Relaxed structures from a DFT study of Nb on Ga's site in Ga3AlP4 (P-43m)

They can include metastable forms and reference structures, such as a clean host or a free molecule. Learned potentials proposed many of the starting structures, and made any amorphous part.

A periodic cell (Al6Ga17NbP24, charge +2), relaxed in r2SCAN with forces of up to 0.17 eV/Å left:
48
Lattice="-5.4595 -5.4595 5.4595 -5.4595 5.4595 5.4595 -5.4595 0 -10.9189" pbc="T T T"
P -6.85 1.336 -6.805
Ga -8.142 -2.676 -5.504
Al -5.406 -0.02 -5.434
Ga -8.233 2.782 -5.416
P -9.532 -4.115 -4.109
P -6.808 -1.364 -4.093
P -9.557 1.365 -4.094
Ga -8.13 0.049 -2.774
Nb -10.92 -2.708 -2.722
Ga -2.728 -0.021 -2.731
Ga -10.917 2.741 -2.73
Ga -5.451 2.723 -2.726
P -4.087 -1.369 -1.361
P -12.277 1.367 -1.364
P -6.809 1.368 -1.358
P -9.547 4.077 -1.358
P -9.506 -1.328 -1.328
Al -10.938 0.038 0.039
Al -5.455 -0.014 -0.009
Al -0.051 -0.019 -0.025
Ga -8.179 2.716 0.008
Ga -8.131 -2.776 0.051
P -9.544 -4.094 1.377
P -12.273 -1.364 1.37
P -6.811 -1.356 1.373
P -9.537 1.366 1.375
P -4.11 1.367 1.361
P -6.826 4.088 1.361
Ga -5.462 -2.738 2.725
Ga -8.187 -0.012 2.731
Ga -2.769 -0.041 2.668
Ga -10.896 2.729 2.734
Ga -5.475 2.727 2.723
Ga -13.604 -0.039 2.792
P -6.831 -4.095 4.081
P -9.563 -1.355 4.087
P -4.103 -1.366 4.092
P -12.261 1.369 4.096
P -6.833 1.366 4.085
P -4.111 4.095 4.094
Ga -8.242 -2.776 5.405
Al -5.435 0.037 5.422
Al -10.921 -0.012 5.468
Ga -8.195 2.716 5.45
P -6.864 -1.332 6.79
P -9.563 1.367 6.818
P -6.827 4.077 6.817
Ga -8.243 0.047 8.233

A periodic cell (Al6Ga17NbP24, atomic moments summing to 1.4 μB), relaxed in r2SCAN with forces of up to 0.13 eV/Å left:
48
Lattice="-5.4595 -5.4595 5.4595 -5.4595 5.4595 5.4595 -5.4595 0 -10.9189" pbc="T T T"
P -6.88 1.305 -6.766
Ga -8.161 -2.725 -5.481
Al -5.447 -0.019 -5.44
Ga -8.216 2.733 -5.437
P -9.499 -4.15 -4.147
P -6.815 -1.375 -4.085
P -9.561 1.363 -4.084
Nb -10.92 -2.719 -2.726
Ga -5.457 -2.733 -2.716
Ga -8.152 0.028 -2.738
Ga -2.729 -0.013 -2.73
Ga -10.917 2.732 -2.729
P -4.097 -1.365 -1.359
P -12.273 1.364 -1.372
P -6.802 1.38 -1.365
P -9.548 4.088 -1.362
P -9.487 -1.303 -1.307
Ga -8.16 -2.736 0.025
Al -10.914 0.026 0.021
Al -5.457 0.001 0.002
Ga -8.182 2.726 0
P -9.541 -4.099 1.369
P -12.27 -1.374 1.356
P -6.812 -1.36 1.379
P -9.546 1.38 1.379
P -4.093 1.36 1.361
P -6.818 4.094 1.359
Ga -10.907 -2.729 2.717
Ga -5.466 -2.732 2.741
Ga -13.625 -0.026 2.733
Ga -8.186 0.001 2.729
Ga -2.748 -0.027 2.727
Ga -5.456 2.728 2.715
P -6.833 -4.101 4.089
P -9.56 -1.358 4.08
P -4.106 -1.373 4.104
P -12.279 1.36 4.1
P -6.825 1.38 4.079
P -4.1 4.086 4.087
Ga -8.212 -2.737 5.432
Al -5.461 0.025 5.441
Al -5.469 5.442 5.442
Al -10.918 0 5.458
Ga -8.191 2.726 5.458
P -6.888 -1.305 6.767
P -9.57 1.38 6.822
P -6.826 4.087 6.822
Ga -8.22 0.028 8.196

A periodic cell (Al6Ga17NbP24, charge -2), relaxed in r2SCAN with forces of up to 0.14 eV/Å left:
48
Lattice="-5.4595 -5.4595 5.4595 -5.4595 5.4595 5.4595 -5.4595 0 -10.9189" pbc="T T T"
P -6.887 1.339 -6.788
Ga -8.163 -2.749 -5.48
Al -5.482 -0.011 -5.471
Ga -8.237 2.718 -5.451
Al -10.915 5.456 -5.46
P -9.524 -4.105 -4.135
P -6.809 -1.381 -4.099
P -9.582 1.349 -4.087
P -4.085 1.344 -4.11
Nb -10.942 -2.742 -2.734
Ga -8.184 -0.009 -2.737
Ga -2.737 -0.015 -2.737
Ga -10.929 2.719 -2.737
P -9.524 -1.357 -1.351
P -4.104 -1.37 -1.358
P -12.277 1.347 -1.389
P -6.812 1.372 -1.386
P -9.563 4.093 -1.381
Ga -8.177 -2.732 0
Al -10.908 -0.01 -0.021
Al -5.469 0 -0.003
Ga -8.201 2.72 -0.024
P -12.284 -1.383 1.334
P -4.106 1.348 1.345
P -6.833 4.085 1.345
P -6.824 -1.37 1.372
P -1.376 -1.368 1.363
P -9.564 1.365 1.364
Ga -10.919 -2.738 2.688
Ga -5.484 -2.732 2.75
Ga -13.643 -0.016 2.687
Ga -8.199 -0.007 2.719
Ga -10.926 2.717 2.739
Ga -5.463 2.718 2.706
Ga -2.755 -0.024 2.751
P -6.852 -4.112 4.091
P -9.584 -1.371 4.062
P -4.115 -1.384 4.109
P -12.286 1.347 4.098
P -6.831 1.365 4.077
P -4.126 4.086 4.085
Ga -8.222 -2.729 5.427
Al -10.929 -0.001 5.448
Al -5.485 -0.01 5.46
Ga -8.196 2.719 5.464
P -6.881 -1.354 6.782
P -9.591 1.377 6.829
Ga -8.212 -0.001 8.17

A periodic cell (Al6Ga17NbP24, charge -2, atomic moments summing to 1.3 μB), relaxed in r2SCAN with forces of up to 0.11 eV/Å left:
48
Lattice="-5.4595 -5.4595 5.4595 -5.4595 5.4595 5.4595 -5.4595 0 -10.9189" pbc="T T T"
P -6.824 -1.357 -9.55
P -6.926 1.283 -6.712
Ga -8.156 -2.738 -5.484
Al -10.92 0.003 -5.443
Al -5.455 -0.02 -5.438
Ga -8.224 2.74 -5.434
P -9.502 -4.106 -4.156
P -6.819 -1.378 -4.087
P -9.566 1.364 -4.069
Nb -10.956 -2.809 -2.681
Ga -8.17 0.008 -2.716
Ga -2.728 -0.002 -2.731
Ga -10.917 2.728 -2.729
P -4.101 -1.363 -1.362
P -12.262 1.356 -1.393
P -6.788 1.397 -1.376
P -9.549 4.106 -1.371
P -9.52 -1.339 -1.349
Ga -8.161 -2.712 -0.009
Al -10.903 0.002 -0.02
Al -5.455 0.017 -0.001
Ga -8.18 2.739 -0.017
P -9.529 -4.098 1.35
P -12.257 -1.375 1.345
P -6.814 -1.346 1.375
P -9.549 1.382 1.361
P -4.095 1.357 1.367
P -6.813 4.099 1.36
Ga -10.886 -2.722 2.704
Ga -13.63 -0.011 2.689
Ga -8.182 0.028 2.724
Ga -10.92 2.722 2.735
Ga -5.454 2.728 2.723
Ga -5.48 -2.729 2.75
Ga -2.764 -0.036 2.754
P -6.843 -4.099 4.102
P -4.12 -1.387 4.12
P -9.551 -1.341 4.08
P -12.275 1.352 4.094
P -6.816 1.38 4.092
P -4.1 4.095 4.091
Ga -8.203 -2.709 5.46
Al -10.916 0.014 5.457
Ga -8.188 2.736 5.466
P -6.83 -1.349 6.798
P -9.577 1.392 6.827
Ga -8.193 0.003 8.158
Al -10.912 0 10.913

A periodic cell (Al6Ga17NbP24, charge -1, atomic moments summing to 0.7 μB), relaxed in r2SCAN with forces of up to 0.13 eV/Å left:
48
Lattice="-5.4595 -5.4595 5.4595 -5.4595 5.4595 5.4595 -5.4595 0 -10.9189" pbc="T T T"
Ga -8.203 -0.026 -8.164
P -6.861 1.322 -6.775
Ga -8.166 -2.737 -5.472
Al -5.454 -0.014 -5.449
Ga -8.211 2.722 -5.447
P -9.517 -4.133 -4.138
P -6.811 -1.372 -4.089
P -9.56 1.363 -4.081
P -12.284 4.09 -4.091
Nb -10.919 -2.721 -2.727
Ga -5.46 -2.734 -2.721
Ga -8.156 0.021 -2.723
Ga -2.728 -0.01 -2.73
Ga -10.918 2.726 -2.729
P -4.097 -1.367 -1.359
P -12.276 1.363 -1.376
P -6.788 1.388 -1.372
P -9.55 4.092 -1.367
P -9.503 -1.317 -1.323
Ga -8.161 -2.725 0.008
Al -10.911 0.017 0.003
Al -5.453 0.005 0.004
Ga -8.183 2.728 -0.012
P -12.263 -1.378 1.347
P -9.532 -4.103 1.358
P -6.816 -1.356 1.377
P -9.547 1.379 1.373
P -4.094 1.355 1.366
P -6.818 4.091 1.361
Ga -10.894 -2.724 2.703
Ga -13.629 -0.024 2.704
Ga -8.188 0.002 2.729
Ga -5.455 2.725 2.722
Ga -5.48 -2.724 2.755
P -6.84 -4.104 4.099
P -9.559 -1.357 4.085
P -4.112 -1.377 4.113
P -12.278 1.354 4.095
P -6.826 1.376 4.087
P -4.102 4.089 4.09
Ga -8.209 -2.727 5.449
Al -10.921 0.005 5.457
Al -5.462 0.015 5.458
Ga -8.191 2.728 5.469
Al -5.462 5.446 5.451
P -6.87 -1.321 6.782
P -9.586 1.39 6.83
Ga -8.217 0.021 8.176

A periodic cell (Al6Ga17NbP24, charge -1, atomic moments summing to 1.8 μB), relaxed in r2SCAN with forces of up to 0.15 eV/Å left:
48
Lattice="-5.4595 -5.4595 5.4595 -5.4595 5.4595 5.4595 -5.4595 0 -10.9189" pbc="T T T"
P -6.822 -1.354 -9.553
P -6.955 1.259 -6.685
Ga -8.15 -2.733 -5.495
Al -10.915 0.012 -5.46
Al -5.459 -0.025 -5.421
Ga -8.228 2.742 -5.42
P -9.48 -4.116 -4.171
P -6.827 -1.385 -4.077
P -9.568 1.363 -4.068
Nb -10.971 -2.83 -2.68
Ga -8.17 0.011 -2.72
Ga -2.728 -0.005 -2.73
Ga -10.916 2.732 -2.729
P -4.1 -1.363 -1.361
P -12.259 1.357 -1.394
P -6.799 1.395 -1.372
P -9.55 4.106 -1.365
P -9.514 -1.334 -1.349
Ga -8.173 -2.711 0.005
Al -10.902 0.003 -0.012
Al -5.458 0.015 -0.003
Ga -8.184 2.738 -0.007
P -9.537 -4.095 1.361
P -12.266 -1.37 1.353
P -6.811 -1.351 1.375
P -9.551 1.381 1.366
P -4.089 1.364 1.357
P -6.814 4.101 1.357
Ga -10.898 -2.722 2.714
Ga -5.468 -2.736 2.738
Ga -13.631 -0.008 2.709
Ga -8.178 0.026 2.725
Ga -2.766 -0.033 2.738
Ga -10.922 2.721 2.74
Ga -5.449 2.733 2.716
P -6.836 -4.096 4.094
P -4.114 -1.388 4.108
P -9.551 -1.343 4.077
P -12.282 1.359 4.102
P -6.811 1.387 4.083
Ga -8.196 -2.708 5.446
Al -10.912 0.012 5.457
Ga -8.182 2.738 5.457
P -6.837 -1.328 6.78
P -9.559 1.385 6.821
Ga -8.19 0.002 8.169
P -9.552 -1.367 9.545
Al -10.907 -0.001 10.904

A periodic cell (Al6Ga17NbP24, charge +1, atomic moments summing to 0.7 μB), relaxed in r2SCAN with forces of up to 0.19 eV/Å left:
48
Lattice="-5.4595 -5.4595 5.4595 -5.4595 5.4595 5.4595 -5.4595 0 -10.9189" pbc="T T T"
P -6.874 1.313 -6.806
Ga -8.148 -2.703 -5.496
Al -5.416 -0.016 -5.451
Ga -8.218 2.752 -5.433
P -9.488 -4.143 -4.115
P -6.802 -1.366 -4.102
P -9.554 1.363 -4.091
Ga -8.126 0.044 -2.762
Nb -10.909 -2.718 -2.727
Ga -2.723 -0.021 -2.734
Ga -10.915 2.734 -2.732
P -4.088 -1.373 -1.368
P -12.273 1.361 -1.372
P -6.796 1.378 -1.367
P -9.538 4.079 -1.368
P -9.468 -1.317 -1.342
Ga -8.137 -2.765 0.029
Al -10.918 0.019 0.012
Al -5.451 -0.009 -0.01
Ga -8.174 2.72 0
P -9.535 -4.1 1.367
P -12.257 -1.38 1.351
P -6.811 -1.36 1.368
P -9.533 1.361 1.365
P -4.095 1.356 1.359
P -6.814 4.084 1.363
Ga -10.896 -2.734 2.722
Ga -5.468 -2.739 2.728
Ga -8.18 -0.009 2.727
Ga -2.76 -0.046 2.701
Ga -10.899 2.723 2.724
Ga -5.456 2.72 2.724
Ga -13.598 -0.047 2.752
P -6.829 -4.102 4.086
P -9.553 -1.359 4.083
P -4.109 -1.381 4.096
P -12.259 1.357 4.089
P -6.824 1.363 4.087
P -4.1 4.095 4.094
Ga -8.219 -2.758 5.421
Al -5.441 0.019 5.439
Al -5.485 5.445 5.444
Al -10.913 -0.01 5.463
Ga -8.189 2.718 5.451
P -6.885 -1.32 6.798
P -9.567 1.376 6.818
P -6.825 4.079 6.817
Ga -8.234 0.041 8.209

A periodic cell (Al12Ga35NbP48, charge +2), relaxed in r2SCAN:
96
Lattice="5.4595 10.9189 5.4595 5.4595 5.4595 -10.9189 -5.4595 10.9189 -5.4595" pbc="T T T"
Ga 2.778 16.338 -13.597
P 4.091 12.278 -12.279
P 1.363 15.002 -12.285
Ga 2.741 13.649 -10.908
Al 0.038 16.352 -10.886
Ga 2.776 19.069 -10.874
P 1.358 12.283 -9.565
P -1.371 15.016 -9.557
P 4.097 15.019 -9.553
P 4.097 20.488 -9.551
P 4.085 9.563 -9.55
P 1.364 17.749 -9.542
Nb 5.465 8.159 -8.181
Ga 0.005 13.665 -8.185
Ga 5.463 13.667 -8.187
Ga 2.74 16.377 -8.181
Ga 0.002 19.111 -8.173
Ga 5.457 19.095 -8.191
Ga 2.726 21.839 -8.182
Ga 5.458 24.553 -8.19
Ga 2.689 10.976 -8.138
P 4.052 6.807 -6.789
P 1.345 9.565 -6.828
P 6.844 9.581 -6.825
P -1.368 12.284 -6.833
P 4.101 12.303 -6.82
P 1.367 15.021 -6.824
P 6.825 15.022 -6.825
P 4.09 17.751 -6.821
P 1.366 20.477 -6.826
P 6.821 20.485 -6.83
P 4.092 23.207 -6.822
Ga 8.18 13.646 -5.471
Ga -2.678 13.714 -5.513
Ga 2.727 13.662 -5.452
Al 0.015 16.394 -5.464
Al 5.446 16.373 -5.47
Al 10.882 16.355 -5.49
Ga 2.727 19.114 -5.458
Ga 8.144 19.066 -5.508
Al 5.446 21.833 -5.461
Ga 2.678 8.255 -5.407
Al -0.007 10.935 -5.447
Al 5.427 10.949 -5.431
P 1.353 6.823 -4.104
P -1.365 9.549 -4.098
P 4.097 9.563 -4.078
P -4.051 12.27 -4.125
P 1.366 12.29 -4.099
P 6.829 12.286 -4.097
P -1.346 15.023 -4.094
P 4.092 15.022 -4.093
P 9.554 15.003 -4.097
P 1.37 17.75 -4.094
P 6.804 17.751 -4.1
P 4.089 20.479 -4.093
Ga 8.142 16.338 -2.782
Ga -2.679 16.438 -2.781
Ga 2.738 5.477 -2.734
Ga 0.006 8.197 -2.72
Ga 2.726 10.936 -2.721
Ga 5.445 13.645 -2.736
Ga 0.019 13.652 -2.729
Ga 2.729 16.383 -2.728
Ga 0.001 19.112 -2.741
Ga 5.44 19.112 -2.73
Ga 2.72 21.84 -2.737
P 1.361 4.105 -1.383
P 4.095 6.827 -1.363
P 1.369 9.563 -1.367
P -1.342 12.287 -1.361
P 4.098 12.287 -1.359
P 1.37 15.017 -1.368
P 6.824 15.009 -1.369
P -1.352 17.748 -1.354
P 4.096 17.747 -1.365
P 1.364 20.478 -1.363
Al 0.039 5.489 -0.021
Ga 2.739 8.203 -0.007
Al 0.017 10.915 0.014
Al 5.461 10.917 -0.003
Ga 8.188 13.644 0
Ga 2.733 13.654 -0.003
Al 0.013 16.372 -0.002
Al 5.451 16.375 -0.011
Ga 2.726 19.104 -0.005
P 1.365 6.846 1.361
P 4.096 9.56 1.364
P 1.373 12.293 1.362
P 6.82 12.286 1.359
P 4.094 15.02 1.362
P 1.365 17.748 1.36
Ga 2.724 10.915 2.719
Ga 5.46 13.652 2.711
Ga 2.73 16.38 2.721
P 4.097 12.29 4.079

A periodic cell (Al12Ga35NbP48, atomic moments summing to 1.4 μB), relaxed in r2SCAN:
96
Lattice="5.4595 10.9189 5.4595 5.4595 5.4595 -10.9189 -5.4595 10.9189 -5.4595" pbc="T T T"
Ga -0.001 13.652 -13.648
P 1.367 15.019 -12.285
Ga 2.729 13.65 -10.919
Al -0.002 16.359 -10.899
Ga 2.752 19.11 -10.899
P 4.055 9.595 -9.589
P 1.353 12.294 -9.562
P 4.094 15.017 -9.554
P 1.363 17.747 -9.557
P 6.822 17.746 -9.554
P -1.371 15.008 -9.542
P 4.104 20.482 -9.545
Ga 0.001 8.191 -8.189
Nb 5.465 8.171 -8.184
Ga -2.726 10.924 -8.193
Ga 2.71 10.942 -8.187
Ga 5.458 13.647 -8.19
Ga 0 13.651 -8.191
Ga 2.728 16.382 -8.19
Ga 5.459 19.108 -8.188
Ga 2.729 21.841 -8.186
P 4.042 6.778 -6.77
P 1.362 9.56 -6.826
P 6.872 9.604 -6.783
P -1.349 12.282 -6.834
P 4.094 12.287 -6.821
P 1.364 15.016 -6.828
P 6.821 15.017 -6.828
P 4.095 17.745 -6.824
P 1.363 20.474 -6.827
P 6.814 20.48 -6.833
P 4.094 23.209 -6.822
Ga 2.726 2.73 -5.455
Al -0.005 5.459 -5.455
Ga -2.727 8.19 -5.463
Al 0.002 10.918 -5.459
Ga -2.705 13.653 -5.483
Ga 2.728 13.65 -5.46
Ga 8.189 13.653 -5.461
Al 0.002 16.377 -5.462
Al 5.456 16.377 -5.46
Ga 2.73 19.109 -5.461
Ga 8.171 19.109 -5.476
Al 5.456 21.837 -5.461
Ga 2.703 8.193 -5.437
Al 5.461 10.936 -5.442
P 1.35 6.822 -4.083
P -1.352 9.545 -4.1
P 4.09 9.56 -4.095
P -4.041 12.237 -4.148
P 1.362 12.287 -4.097
P 6.824 12.298 -4.086
P -1.363 15.02 -4.097
P 4.092 15.016 -4.094
P 9.55 15.018 -4.094
P 1.363 17.744 -4.102
P 6.817 17.746 -4.1
P 4.094 20.474 -4.096
Ga -0.001 2.732 -2.727
Ga -2.732 5.462 -2.73
Ga 2.727 5.461 -2.726
Ga -0.001 8.189 -2.726
Ga 5.456 8.19 -2.733
Ga -2.704 10.902 -2.73
Ga 2.728 10.921 -2.729
Ga 5.452 13.649 -2.725
Ga -0.001 13.65 -2.73
Ga -2.706 16.404 -2.73
Ga 2.729 16.382 -2.731
Ga 8.165 16.363 -2.73
Ga 0.007 19.111 -2.736
P 1.363 4.099 -1.365
P -1.368 6.832 -1.369
P 4.096 6.825 -1.365
P 1.363 9.557 -1.366
P -1.359 12.284 -1.361
P 4.093 12.283 -1.362
P 1.365 15.016 -1.368
P 6.809 15.007 -1.359
P 4.098 17.744 -1.366
P -1.348 17.758 -1.36
P 1.371 20.469 -1.38
Al 0.001 5.475 -0.012
Ga 2.73 8.191 -0.002
Al 0.003 10.918 0.003
Al 5.459 10.917 -0.001
Ga 2.728 13.648 0
Al 0.006 16.378 0.001
Al 0 21.818 -0.019
P 1.365 6.829 1.361
P 4.095 9.556 1.363
P 6.818 12.285 1.365
P 4.09 15.014 1.366
P 1.364 17.75 1.362
Ga 2.731 10.921 2.73
P 4.095 12.285 4.095

A periodic cell (Al12Ga35NbP48, charge -1, atomic moments summing to 1.7 μB), relaxed in r2SCAN:
96
Lattice="5.4595 10.9189 5.4595 5.4595 5.4595 -10.9189 -5.4595 10.9189 -5.4595" pbc="T T T"
Ga 2.73 10.92 -13.645
Ga 0.001 13.646 -13.644
P 1.362 15.013 -12.283
P 4.089 17.742 -12.279
Ga -2.728 13.646 -10.904
Ga 2.723 13.641 -10.924
Al 0.005 16.358 -10.897
Ga 2.731 19.12 -10.912
P 3.992 9.676 -9.673
P 1.342 12.299 -9.554
P 4.092 15.011 -9.556
P 1.367 17.744 -9.552
P 6.82 17.739 -9.556
P -1.369 15 -9.527
P 4.107 20.479 -9.545
Ga 2.722 5.444 -8.165
Ga 0.005 8.182 -8.186
Nb 5.364 8.222 -8.247
Ga -2.724 10.914 -8.184
Ga 2.704 10.948 -8.188
Ga 8.185 10.918 -8.168
Ga -0.01 13.643 -8.175
Ga 5.46 13.647 -8.188
Ga 2.729 16.377 -8.188
Ga 8.191 16.379 -8.183
Ga 0 19.101 -8.188
Ga 5.455 19.109 -8.194
Ga 2.736 21.839 -8.19
P 4.076 6.754 -6.752
P 1.373 9.545 -6.825
P 6.845 9.558 -6.802
P -1.346 12.267 -6.824
P 4.1 12.282 -6.82
P 1.365 15.015 -6.819
P 6.829 15.009 -6.821
P 4.1 17.739 -6.82
P 9.556 17.739 -6.819
P 1.368 20.475 -6.828
P 6.803 20.477 -6.842
P 4.092 23.203 -6.818
Ga -2.72 8.187 -5.458
Al -5.441 10.909 -5.457
Al 0.015 10.903 -5.462
Al 5.478 10.913 -5.457
Ga -2.729 13.623 -5.462
Ga 2.734 13.643 -5.462
Ga 8.199 13.645 -5.452
Al -0.008 16.368 -5.454
Al 5.468 16.374 -5.454
Ga 2.731 19.105 -5.461
Ga 8.165 19.11 -5.488
Al 5.458 21.835 -5.458
Ga 2.717 8.162 -5.44
P 1.35 6.81 -4.078
P -1.345 9.546 -4.106
P 4.095 9.551 -4.096
P -4.063 12.243 -4.103
P 1.365 12.284 -4.095
P 6.822 12.288 -4.088
P -1.375 15.014 -4.094
P 4.095 15.012 -4.095
P 9.553 15.015 -4.09
P 1.365 17.738 -4.099
P 6.83 17.74 -4.095
P 4.097 20.468 -4.095
Ga 0.002 2.724 -2.723
Ga 2.725 5.446 -2.72
Ga -0.002 8.19 -2.739
Ga -2.723 10.905 -2.736
Ga 2.731 10.912 -2.732
Ga -0.011 13.643 -2.73
Ga 5.452 13.639 -2.722
Ga 2.73 16.374 -2.728
Ga 0.005 19.103 -2.73
P 1.362 4.088 -1.359
P -1.361 6.841 -1.38
P 4.093 6.822 -1.36
P 1.364 9.555 -1.366
P 4.091 12.275 -1.359
P 1.361 15.011 -1.367
P 6.81 14.995 -1.36
P -1.351 17.748 -1.361
P 4.099 17.736 -1.363
P 1.367 20.464 -1.372
Al 0.007 5.485 -0.024
Ga 2.727 8.186 0.004
Al -0.006 10.917 -0.005
Al 5.462 10.91 0.003
Ga 2.726 13.646 0.002
Al 0.005 16.377 0.006
Al 5.457 16.367 0.006
P 1.366 6.827 1.367
P 4.093 9.554 1.367
P 6.822 12.275 1.368
P 4.09 15.008 1.369
P 1.367 17.746 1.362

A periodic cell (Al12Ga35NbP48, charge +1, atomic moments summing to 0.7 μB), relaxed in r2SCAN:
96
Lattice="5.4595 10.9189 5.4595 5.4595 5.4595 -10.9189 -5.4595 10.9189 -5.4595" pbc="T T T"
P 4.093 12.278 -12.274
P 1.365 15.012 -12.285
Ga 2.734 13.651 -10.912
Al 0.018 16.369 -10.905
Ga 2.77 19.091 -10.884
P 4.05 9.579 -9.555
P 1.352 12.296 -9.562
P -1.372 15.022 -9.559
P 4.096 15.021 -9.554
P 1.363 17.752 -9.553
P 4.107 20.487 -9.548
Nb 5.468 8.169 -8.182
Ga -2.73 10.928 -8.193
Ga 2.694 10.965 -8.163
Ga 0.003 13.67 -8.193
Ga 5.462 13.66 -8.189
Ga 2.735 16.383 -8.188
Ga 5.461 19.104 -8.189
Ga 2.729 21.84 -8.187
Ga 5.458 24.563 -8.189
P 4.025 6.798 -6.802
P 1.35 9.567 -6.827
P 6.881 9.59 -6.815
P -1.355 12.29 -6.836
P 4.099 12.297 -6.821
P 1.368 15.025 -6.827
P 6.826 15.021 -6.827
P 4.093 17.75 -6.824
P 1.365 20.477 -6.828
P 6.816 20.484 -6.829
P 4.093 23.208 -6.823
Ga -2.726 8.189 -5.459
Al -0.001 10.931 -5.452
Ga -2.69 13.686 -5.501
Ga 2.729 13.658 -5.458
Ga 8.189 13.65 -5.469
Al 0.012 16.392 -5.463
Al 5.45 16.375 -5.468
Al 10.903 16.371 -5.47
Ga 2.729 19.113 -5.46
Ga 8.157 19.091 -5.491
Al 5.451 21.839 -5.458
Ga 2.686 8.223 -5.425
Al 5.443 10.934 -5.449
P 1.348 6.818 -4.093
P -1.35 9.544 -4.096
P 4.094 9.56 -4.093
P -4.021 12.259 -4.118
P 1.366 12.292 -4.098
P 6.828 12.285 -4.103
P -1.35 15.025 -4.1
P 4.091 15.02 -4.096
P 9.553 15.012 -4.096
P 6.807 17.748 -4.104
P 1.369 17.753 -4.094
P 4.091 20.479 -4.094
Ga 8.145 16.344 -2.758
Ga -2.684 16.427 -2.755
Ga -2.73 5.46 -2.732
Ga 2.732 5.471 -2.731
Ga 0.006 8.188 -2.719
Ga 5.458 8.193 -2.725
Ga -2.684 10.887 -2.702
Ga 2.728 10.928 -2.727
Ga 5.447 13.641 -2.738
Ga 0.01 13.654 -2.73
Ga 2.731 16.384 -2.73
Ga 0.009 19.122 -2.732
Ga 5.45 19.112 -2.731
P 1.361 4.103 -1.374
P 4.096 6.829 -1.364
P 1.37 9.559 -1.367
P -1.344 12.287 -1.358
P 4.096 12.284 -1.363
P 1.369 15.018 -1.368
P 6.809 15.001 -1.369
P 4.097 17.747 -1.365
P -1.341 17.758 -1.358
P 1.372 20.486 -1.361
Al 0.022 5.474 -0.005
Ga 2.736 8.198 -0.002
Al 0.015 10.917 0.009
Al 5.462 10.919 -0.003
Ga 8.185 13.648 -0.001
Ga 2.732 13.65 -0.004
Al 0.014 16.379 0
Al 5.45 16.373 -0.006
P 1.367 6.839 1.362
P 4.098 9.561 1.365
P 1.37 12.291 1.365
P 6.82 12.288 1.362
P 4.091 15.016 1.365
P 1.368 17.751 1.364
Ga 2.732 10.921 2.726
Ga 5.46 13.652 2.722
P 4.099 12.291 4.091

A periodic cell (Al6Ga17NbP24, charge +2), relaxed in HSE06:
48
Lattice="-5.4595 -5.4595 5.4595 -5.4595 5.4595 5.4595 -5.4595 0 -10.9189" pbc="T T T"
P -6.839 1.347 -6.816
Ga -8.145 -2.674 -5.5
Al -5.405 -0.016 -5.437
Ga -8.229 2.785 -5.419
P -9.544 -4.103 -4.096
P -6.806 -1.363 -4.096
P -9.555 1.365 -4.095
P -4.09 1.366 -4.079
Ga -8.132 0.046 -2.775
Nb -10.921 -2.708 -2.722
Ga -2.727 -0.018 -2.73
Ga -10.916 2.741 -2.731
Ga -5.452 2.726 -2.718
P -4.087 -1.37 -1.363
P -12.278 1.369 -1.364
P -6.812 1.364 -1.354
P -9.549 4.08 -1.358
P -9.521 -1.339 -1.34
Ga -8.138 -2.781 0.047
Al -10.943 0.034 0.035
Al -5.453 -0.014 -0.01
Al -0.051 -0.014 -0.022
Ga -8.18 2.718 0.008
P -12.272 -1.364 1.372
P -6.816 -1.356 1.364
P -9.539 1.359 1.369
P -4.112 1.366 1.365
P -6.826 4.089 1.363
Ga -5.461 -2.735 2.717
Ga -8.186 -0.013 2.73
Ga -2.766 -0.04 2.668
Ga -10.893 2.728 2.73
Ga -5.478 2.728 2.727
Ga -13.608 -0.037 2.791
P -6.825 -4.093 4.079
P -9.558 -1.355 4.095
P -4.103 -1.366 4.092
P -12.26 1.368 4.093
P -6.832 1.359 4.09
P -4.112 4.098 4.097
Ga -8.237 -2.781 5.41
Al -5.431 0.033 5.426
Ga -8.193 2.718 5.449
Al -10.923 -0.013 5.468
P -6.851 -1.343 6.802
P -9.56 1.364 6.813
P -6.824 4.079 6.817
Ga -8.241 0.046 8.234

A periodic cell (Al6Ga17NbP24, charge +1, net moment 1 μB), relaxed in HSE06 with forces of up to 0.19 eV/Å left:
48
Lattice="-5.4595 -5.4595 5.4595 -5.4595 5.4595 5.4595 -5.4595 0 -10.9189" pbc="T T T"
P -6.865 1.327 -6.82
Ga -8.153 -2.708 -5.484
Al -10.901 0.008 -5.471
Al -5.419 -0.008 -5.46
Ga -8.208 2.756 -5.441
P -9.511 -4.122 -4.097
P -6.799 -1.362 -4.106
P -9.546 1.362 -4.101
P -12.278 4.081 -4.098
Ga -8.132 0.036 -2.761
Nb -10.919 -2.719 -2.726
Ga -2.72 -0.017 -2.731
Ga -10.906 2.731 -2.736
P -4.085 -1.373 -1.367
P -9.49 -1.336 -1.361
P -12.269 1.368 -1.37
P -6.795 1.373 -1.371
P -9.54 4.084 -1.368
Ga -8.145 -2.761 0.018
Al -10.922 0.008 0.005
Al -5.449 -0.008 -0.011
Al -0.023 -0.009 -0.007
Ga -8.178 2.717 -0.005
P -9.534 -4.102 1.362
P -12.251 -1.384 1.361
P -6.814 -1.359 1.36
P -9.544 1.357 1.358
P -4.104 1.357 1.367
P -6.82 4.089 1.355
Ga -10.884 -2.735 2.729
Ga -5.467 -2.734 2.721
Ga -13.606 -0.038 2.745
Ga -8.182 -0.006 2.723
Ga -2.758 -0.042 2.702
Ga -10.9 2.724 2.725
Ga -5.468 2.726 2.726
P -6.819 -4.099 4.088
P -9.543 -1.358 4.093
P -4.106 -1.384 4.099
P -12.261 1.354 4.087
P -6.82 1.354 4.093
P -4.106 4.096 4.095
Ga -8.215 -2.765 5.431
Al -10.912 -0.007 5.463
Ga -8.183 2.72 5.453
P -6.875 -1.338 6.811
P -9.56 1.372 6.82
Ga -8.225 0.036 8.214
